We ran PBEsol on tetragonal Cs4CuAg3Po4 (I-42m, No. 121) (remark: doubtful: the cell and its end members may not have kept one structure) and found that its CsAgPo–CsCuPo mixing energy (P4/nmm endmembers as reference) is 5.548 meV per atom.